When antimony trifluoride (Pnma) is calculated with r2SCAN+rVV10, the lattice vibrational free energy at 50 K is 44 meV per atom, the lattice vibrational free energy at 100 K is 40 meV per atom, the lattice vibrational free energy at 200 K is 22 meV per atom, the lattice vibrational free energy at 298 K is -5 meV per atom, the lattice vibrational free energy at 600 K is -127 meV per atom and the lattice vibrational free energy at 1000 K is -347 meV per atom. When Na2TiSi4O11·2H2O (P4212) is calculated with r²SCAN, the lattice vibrational free energy at 50 K is 125 meV per atom, the lattice vibrational free energy at 100 K is 123 meV per atom, the lattice vibrational free energy at 200 K is 115 meV per atom, the lattice vibrational free energy at 298 K is 101 meV per atom, the lattice vibrational free energy at 600 K is 30 meV per atom and the lattice vibrational free energy at 1000 K is -113 meV per atom. When Ag3PtF7 (Cm) is calculated with r²SCAN, the lattice vibrational free energy at 50 K is 41 meV per atom, the lattice vibrational free energy at 100 K is 36 meV per atom, the lattice vibrational free energy at 200 K is 15 meV per atom, the lattice vibrational free energy at 298 K is -15 meV per atom, the lattice vibrational free energy at 600 K is -148 meV per atom and the lattice vibrational free energy at 1000 K is -381 meV per atom. We ran r2SCAN+U on iron phosphate (Pna21) and found that its lattice vibrational free energy at 50 K is 90 meV per atom, its lattice vibrational free energy at 100 K is 87 meV per atom, its lattice vibrational free energy at 200 K is 77 meV per atom, its lattice vibrational free energy at 298 K is 61 meV per atom, its lattice vibrational free energy at 600 K is -21 meV per atom and its lattice vibrational free energy at 1000 K is -180 meV per atom. We ran r²SCAN on LiSrBO3 (P21/c) and found that its lattice vibrational free energy at 50 K is 88 meV per atom, its lattice vibrational free energy at 100 K is 86 meV per atom, its lattice vibrational free energy at 200 K is 78 meV per atom, its lattice vibrational free energy at 298 K is 64 meV per atom, its lattice vibrational free energy at 600 K is -14 meV per atom and its lattice vibrational free energy at 1000 K is -168 meV per atom. We ran r2SCAN+rVV10 on Ba4SnTe5 (I4) and found that its lattice vibrational free energy at 50 K is 13 meV per atom, its lattice vibrational free energy at 100 K is 3 meV per atom, its lattice vibrational free energy at 200 K is -32 meV per atom, its lattice vibrational free energy at 298 K is -79 meV per atom, its lattice vibrational free energy at 600 K is -268 meV per atom and its lattice vibrational free energy at 1000 K is -580 meV per atom. We ran r²SCAN on Ca2AlSbO6 (P21/c) and found that its lattice vibrational free energy at 50 K is 70 meV per atom, its lattice vibrational free energy at 100 K is 69 meV per atom, its lattice vibrational free energy at 200 K is 62 meV per atom, its lattice vibrational free energy at 298 K is 48 meV per atom, its lattice vibrational free energy at 600 K is -30 meV per atom and its lattice vibrational free energy at 1000 K is -189 meV per atom. We ran r2SCAN+U on lithium iron(III) pyrophosphate (P21) and found that its lattice vibrational free energy at 50 K is 94 meV per atom, its lattice vibrational free energy at 100 K is 93 meV per atom, its lattice vibrational free energy at 200 K is 87 meV per atom, its lattice vibrational free energy at 298 K is 74 meV per atom, its lattice vibrational free energy at 600 K is 6 meV per atom and its lattice vibrational free energy at 1000 K is -136 meV per atom. When Ba2IrO6 (P63mc) is calculated with r²SCAN, the lattice vibrational free energy at 50 K is 55 meV per atom, the lattice vibrational free energy at 100 K is 51 meV per atom, the lattice vibrational free energy at 200 K is 36 meV per atom, the lattice vibrational free energy at 298 K is 13 meV per atom, the lattice vibrational free energy at 600 K is -97 meV per atom and the lattice vibrational free energy at 1000 K is -299 meV per atom. When Ba3HfIr2O9 (P63/mmc) is calculated with r²SCAN, the lattice vibrational free energy at 50 K is 56 meV per atom, the lattice vibrational free energy at 100 K is 54 meV per atom, the lattice vibrational free energy at 200 K is 42 meV per atom, the lattice vibrational free energy at 298 K is 21 meV per atom, the lattice vibrational free energy at 600 K is -80 meV per atom and the lattice vibrational free energy at 1000 K is -271 meV per atom. When thallium dodecahydro-closo-dodecaborate (Fm-3) is calculated with r²SCAN, the lattice vibrational free energy at 50 K is 178 meV per atom, the lattice vibrational free energy at 100 K is 176 meV per atom, the lattice vibrational free energy at 200 K is 169 meV per atom, the lattice vibrational free energy at 298 K is 159 meV per atom, the lattice vibrational free energy at 600 K is 110 meV per atom and the lattice vibrational free energy at 1000 K is 4 meV per atom. When WNi4 (I4/m) is calculated with r²SCAN, the lattice vibrational free energy at 50 K is 37 meV per atom, the lattice vibrational free energy at 100 K is 34 meV per atom, the lattice vibrational free energy at 200 K is 20 meV per atom, the lattice vibrational free energy at 298 K is -4 meV per atom, the lattice vibrational free energy at 600 K is -122 meV per atom and the lattice vibrational free energy at 1000 K is -336 meV per atom.